| crystal | case | functional | remark | initial-state O 1s binding-energy shift (relative to its element's mean in the defect-free film) [eV] | initial-state O 1s binding-energy shift (relative to the same atom without the defect) [eV] |
|---|---|---|---|---|---|
| amorphous Ga-Zn oxide (Ga:Zn = 2:1) | O atom (bonded to 2 Ga and 1 Zn; 3.45 Å from the defect) at interstitial H (charge +1; as a hydroxyl; nearest metals Ga at 2.3 Å, Ga at 2.4 Å, Ga at 2.6 Å, Zn at 2.6 Å and Zn at 3.0 Å) | DFT-r2SCAN | not checked against measurements; a learned potential made the glass; without the cell's charged background, about 0.2 eV higher per unit of positive charge; with the core hole its sign may differ | 0.29 | 0.12 |
| amorphous InGaZnO_x (In/Ga/Zn molar ratio 1/3/2) | O atom (bonded to 1 In and 2 Ga; 2.79 Å from the defect) at interstitial H (charge -1; as a hydroxyl; nearest metals Ga at 2.4 Å, Zn at 2.5 Å, In at 2.6 Å, Zn at 2.8 Å and Zn at 2.8 Å) | DFT-r2SCAN | not checked against measurements; a learned potential made the glass; metals trap two of the electrons, and in HSE06 such forms are almost never as stable as charge +1; without the cell's charged background, about 0.2 eV higher per unit of positive charge; with the core hole its sign may differ | 0.15 | 0.03 |
| amorphous oxide of In and Ga in the atomic ratio 2:1 | O atom (bonded to 2 In and 2 Ga; 3.32 Å from the defect) at interstitial H (charge -1; as H on metal; nearest metals In at 1.9 Å, In at 2.3 Å, Ga at 3.0 Å, Ga at 3.1 Å and In at 3.2 Å) | DFT-r2SCAN | not checked against measurements; a learned potential made the glass; usually not the lowest form at this charge; without the cell's charged background, about 0.2 eV higher per unit of positive charge; with the core hole its sign may differ | 0.81 | -0.06 |
| amorphous oxide of In and Zn in the atomic ratio 1:2 | O atom (bonded to 4 Zn; 3.06 Å from the defect) at an O vacancy holding two H (charge 0; as two H on metals; the missing O was bonded to 1 In and 3 Zn; nearest metals Zn at 1.9 Å, Zn at 2.0 Å, In at 2.1 Å, Zn at 2.7 Å and Zn at 2.9 Å) | DFT-r2SCAN | not checked against measurements; a learned potential made the glass; with the core hole its sign may differ | 0.42 | 0.04 |
| amorphous InGaZnO_x (In/Ga/Zn molar ratio 2/3/1) | O atom (bonded to 2 Ga and 1 Zn; 2.72 Å from the defect) at interstitial H (charge -1; as H on metal; nearest metals Zn at 1.6 Å, Ga at 1.7 Å, Ga at 3.2 Å, Ga at 3.5 Å and Zn at 3.6 Å) | DFT-r2SCAN | not checked against measurements; a learned potential made the glass; usually not the lowest form at this charge; without the cell's charged background, about 0.2 eV higher per unit of positive charge; with the core hole its sign may differ | -0.70 | -0.19 |
| amorphous oxide of In and Zn in the atomic ratio 5:1 | O atom (bonded to 4 In; to 3 In without the defect; 3.90 Å from the defect) at an O vacancy (charge +2; the missing O was bonded to 3 In and 1 Zn; nearest metals Zn at 1.3 Å, In at 2.3 Å, In at 2.4 Å, In at 2.9 Å and Zn at 3.2 Å) | DFT-r2SCAN | not checked against measurements; a learned potential made the glass; includes a lasting rearrangement of the glass; without the cell's charged background, about 0.2 eV higher per unit of positive charge; with the core hole its sign may differ | 0.26 | 0.13 |
| amorphous InGaZnO_x (In/Ga/Zn molar ratio 3/1/2) | O atom (bonded to 3 In and 1 Zn; 2.65 Å from the defect) at an O vacancy (charge +2; the missing O was bonded to 2 In and 1 Zn; nearest metals Zn at 2.2 Å, In at 2.3 Å, In at 2.4 Å, Zn at 2.7 Å and In at 3.0 Å) | DFT-r2SCAN | not checked against measurements; a learned potential made the glass; includes a lasting rearrangement of the glass; without the cell's charged background, about 0.2 eV higher per unit of positive charge; with the core hole its sign may differ | 0.18 | 0.23 |
| amorphous InGaZnO_x (In/Ga/Zn molar ratio 2/1/2) | O atom (bonded to 1 In, 1 Ga and 1 Zn; 2.67 Å from the defect) at interstitial H (charge -1; as H on metal; nearest metals In at 1.8 Å, In at 2.2 Å, Ga at 2.7 Å, Zn at 2.8 Å and Ga at 2.9 Å) | DFT-r2SCAN | not checked against measurements; a learned potential made the glass; usually not the lowest form at this charge; without the cell's charged background, about 0.2 eV higher per unit of positive charge; with the core hole its sign may differ | -0.45 | -0.24 |
| amorphous oxide of Ga and Zn in the atomic ratio 5:1 | O atom (bonded to 1 Ga and 2 Zn; to 2 Ga and 2 Zn without the defect; 2.28 Å from the defect) at an O vacancy (charge 0; the missing O was bonded to 2 Ga and 1 Zn; nearest metals Ga at 1.2 Å, Ga at 1.6 Å, Zn at 2.5 Å, Ga at 3.1 Å and Ga at 3.3 Å) | DFT-r2SCAN | not checked against measurements; a learned potential made the glass; with the core hole its sign may differ | -0.56 | 0.03 |
| amorphous oxide of In and Zn in the atomic ratio 2:1 | O atom (bonded to 2 In and 1 Zn; to 3 In and 1 Zn without the defect; 2.86 Å from the defect) at an O vacancy (charge +2; the missing O was bonded to 3 In; nearest metals In at 2.0 Å, In at 2.3 Å, Zn at 3.3 Å, In at 3.3 Å and In at 3.6 Å) | DFT-r2SCAN | not checked against measurements; a learned potential made the glass; the structure isn't a minimum in HSE06; includes a lasting rearrangement of the glass; without the cell's charged background, about 0.2 eV higher per unit of positive charge; with the core hole its sign may differ | -0.09 | -0.28 |
| amorphous InGaZnO_x (In/Ga/Zn molar ratio 2/1/3) | O atom (bonded to 1 In, 2 Ga and 1 Zn; 3.09 Å from the defect) at interstitial H (charge -1; as a hydroxyl; nearest metals Ga at 2.3 Å, In at 2.7 Å, Zn at 2.7 Å, In at 2.9 Å and In at 3.0 Å) | DFT-r2SCAN | not checked against measurements; a learned potential made the glass; the structure isn't a minimum in HSE06; it may ionize in a larger cell; metals trap two of the electrons, and in HSE06 such forms are almost never as stable as charge +1; without the cell's charged background, about 0.2 eV higher per unit of positive charge; with the core hole its sign may differ | 0.64 | -0.04 |
| amorphous In-Ga-Zn oxide (In:Ga:Zn = 10:1:1) | O atom (bonded to 3 In and 1 Zn; 3.01 Å from the defect) at an O vacancy (charge +2; the missing O was bonded to 2 In and 2 Zn; nearest metals Zn at 2.2 Å, In at 2.3 Å, In at 2.5 Å, Zn at 2.5 Å and In at 3.4 Å) | DFT-r2SCAN | not checked against measurements; a learned potential made the glass; without the cell's charged background, about 0.2 eV higher per unit of positive charge; with the core hole its sign may differ | 0.57 | 0.17 |
| amorphous InGaZnO_x (In/Ga/Zn molar ratio 2/1/1) | O atom (bonded to 3 In; 3.82 Å from the defect) at an O vacancy (charge 0; the missing O was bonded to 1 In and 2 Ga; nearest metals In at 1.6 Å, Ga at 1.7 Å, Ga at 2.2 Å, Zn at 3.4 Å and Zn at 3.5 Å) | DFT-r2SCAN | not checked against measurements; a learned potential made the glass; with the core hole its sign may differ | -0.08 | 0.00 |
| amorphous InGaZnO_x (In/Ga/Zn molar ratio 1/4/1) | O atom (bonded to 2 In and 1 Ga; 2.46 Å from the defect) at interstitial H (charge -1; as a hydroxyl; nearest metals Zn at 2.4 Å, Ga at 2.5 Å, Zn at 2.6 Å, Ga at 2.6 Å and In at 3.1 Å) | DFT-r2SCAN | not checked against measurements; a learned potential made the glass; metals trap two of the electrons, and in HSE06 such forms are almost never as stable as charge +1; includes a lasting rearrangement of the glass; without the cell's charged background, about 0.2 eV higher per unit of positive charge; with the core hole its sign may differ | -0.38 | -0.33 |
| amorphous InGaZnO_x (In/Ga/Zn molar ratio 1/3/6) | O atom (bonded to 2 In and 2 Zn; 3.77 Å from the defect) at an O vacancy with one H 4.0 Å away (charge -1; as H on metal; the missing O was bonded to 2 Ga and 2 Zn; the metals nearest to the vacant site are Ga at 1.3 Å, Zn at 1.8 Å, Zn at 2.0 Å, Zn at 3.1 Å and Ga at 3.6 Å) | DFT-r2SCAN | not checked against measurements; a learned potential made the glass; metals trap two of the electrons, and in HSE06 such forms are almost never as stable as charge +1; includes a lasting rearrangement of the glass; without the cell's charged background, about 0.2 eV higher per unit of positive charge; with the core hole its sign may differ | -0.27 | -0.04 |
| amorphous InGaZnO_x (In/Ga/Zn molar ratio 3/2/1) | O atom (bonded to 1 In and 2 Ga; 2.65 Å from the defect) at interstitial H (charge +1; as a hydroxyl; nearest metals Ga at 2.2 Å, Ga at 2.4 Å, Zn at 2.5 Å, In at 3.0 Å and In at 3.0 Å) | DFT-r2SCAN | not checked against measurements; a learned potential made the glass; without the cell's charged background, about 0.2 eV higher per unit of positive charge; with the core hole its sign may differ | 0.42 | 0.33 |